Simulation summary

Q: What does r2SCAN meta-GGA give for F6Li2Si [P321, trigonal]?
A: The mean atomic volume is 9.6 Å^3/atom.

Q: What does SG4 give for Li2CaY3S6 [C2/m]?
A: The mean atomic volume is 20.2 Å^3/atom.

Task: estimate the r2SCAN meta-GGA result for Au2BaGaSi [P4/nmm, tetragonal].
Answer: mean atomic volume 21.9 Å^3/atom

Task: estimate the r2SCAN meta-GGA result for Mg2Pb10SSe6Te5 [I4mm, tetragonal].
Answer: mean atomic volume 30.5 Å^3/atom